| formula | system | theory | result |
|---|---|---|---|
| acac* + N$_2$H$_4$* → Hacac* + NH$_2$NH* on Mo(111) | Hacac: acetylacetone (enol), acac: acetylacetonate | rev-vdW-DF2 | N–H distance in the transition state, breaking bond 1.48 Å; O-H bond length in the transition state (forming bond) 1.11 Å; modulus of the imaginary harmonic frequency of the transition structure on a rigid slab 354 1/cm; net Bader charge on the adsorbate in the activated complex -1.73 e; E$_{ZPE}$(TS) − E$_{ZPE}$(IS) -0.13 eV |
| the reaction Mo(NH2)Cl2* → Mo(NH)Cl2* + H* on Mo/N-terminated β-Mo2N(001) | - | rev-vdW-DF2 | N–H distance in the transition state, breaking bond 1.43 Å; modulus of the imaginary harmonic frequency of the transition structure on a rigid slab 1288 1/cm; net Bader charge on the adsorbate in the activated complex -0.89 e; E$_{ZPE}$(TS) − E$_{ZPE}$(IS) -0.24 eV |
| decomposition of chemisorbed or physisorbed Ti(NH$_2$)F$_4$ to surface-bound Ti(NH)F$_4$ and H on N/Ti-terminated TiN(100) | - | rev-vdW-DF2 | N–H distance in the transition state, breaking bond 1.41 Å; modulus of the imaginary harmonic frequency of the transition structure on a rigid slab 1356 1/cm; net Bader charge on the adsorbate in the activated complex -1.05 e; E$_{ZPE}$(TS) − E$_{ZPE}$(IS) -0.16 eV |
| bond scission of adsorbed CH$_2$NH that gives CH$_2$N* and H* on ruthenium (10$\bar{1}$1) | - | rev-vdW-DF2 | N–H distance in the transition state, breaking bond 1.49 Å; modulus of the imaginary harmonic frequency of the transition structure on a rigid slab 1161 1/cm; net Bader charge on the adsorbate in the activated complex -0.64 e; E$_{ZPE}$(TS) − E$_{ZPE}$(IS) -0.19 eV |